Simulation summary

| crystal | symmetry | system | functional | remark | result |
|---|---|---|---|---|---|
| Ba₂CsAsBr₂ | P6̄m2, no. 187 | +1.5% (0001) biaxial strain, out-of-plane dimension fixed | DFT (PBE) | - | energy relative to the unstrained cell 2.841 meV/atom; mean in-plane stress, positive in tension 0.699 GPa |
| SiO<sub>2</sub> | I4<sub>1</sub>/amd | -0.8% uniaxial deformation along [100] | non-SCC DFTB (tight binding) | - | energy relative to the unstrained cell 0.872 meV/atom; uniaxial stress, positive in tension -4.283 GPa |
| Hg<sub>2</sub>Zn<sub>3</sub>S<sub>4</sub>Se | Imm2 | +3% shear, axes [100] and [010] | PET-OMAD-S (machine-learned potential) | - | energy relative to the unstrained cell 0.945 meV/atom; shear stress 0.444 GPa |
| perovskite KNiF3 | Pm-3m | +1.6% biaxial strain in the (001) plane | DFT (PBE) | doubtful | energy relative to the unstrained cell 2.506 meV/atom; mean in-plane stress, positive in tension 2.193 GPa |
| magnetite (Fe3O4) | Fd-3m | +1% uniaxial strain along [001] | SevenNet-l3i5 (machine-learned potential) | - | energy relative to the unstrained cell 0.368 meV/atom; uniaxial stress, positive in tension 1.028 GPa |
| Zn₂AsBr | P3m1, no. 156 | +3% (112̄0) biaxial strain | DFT (LDA) | - | energy relative to the unstrained cell 6.185 meV/atom; mean in-plane stress, positive in tension 1.573 GPa |
| CdI2-type MgBr2 | P-3m1 | +0.5% biaxial strain in the (0001) plane | DFT (LDA) | - | energy relative to the unstrained cell 0.288 meV/atom; mean in-plane stress, positive in tension 0.365 GPa |
| Ga | Cmce | (100) in-plane biaxial strain of -1% | SevenNet-0 (machine-learned potential) | doubtful: it relaxed to a cell whose proportions differ from the given one's by over 8% | energy relative to the unstrained cell 0.324 meV/atom; mean in-plane stress, positive in tension -0.260 GPa |
| BaSnHf<sub>2</sub>O<sub>6</sub> | Amm2 | +1.5% strain along the [100] axis, no transverse cell relaxation | MACE-MPA-0+D3(BJ) (machine-learned potential) | - | energy relative to the unstrained cell 2.980 meV/atom; uniaxial stress, positive in tension 4.277 GPa |
| CaF2-type CoSi<sub>2</sub> | - | -1.5% uniaxial deformation along [110] | MACE-MPA-0 (machine-learned potential) | - | energy relative to the unstrained cell 1.766 meV/atom; uniaxial stress, positive in tension -2.823 GPa |
| Mg<sub>4</sub>CuO<sub>5</sub> | I4/mmm | +2% biaxial (001) strain at constant perpendicular cell length | PET-OMat-S (machine-learned potential) | - | energy relative to the unstrained cell 7.881 meV/atom; mean in-plane stress, positive in tension 6.209 GPa |
| Ga2PSb | P-4m2 | +2.4% biaxial strain in the (001) plane, other dimensions held | CHGNet 0.3.0+D3(BJ) (machine-learned potential) | doubtful: it relaxed to a cell whose proportions differ from the given one's by over 8% | energy relative to the unstrained cell 10.26 meV/atom; mean in-plane stress, positive in tension 2.635 GPa |